DFT-LDA gives monoclinic Ag2In2Zr2Te5Se (space group #6) (remark: doubtful: it includes the strain energy of another functional's geometry) a mixing enthalpy with respect to P21/m AgInZrTe3 and P21/m AgInZrSe3 of 4.631 meV atom⁻¹.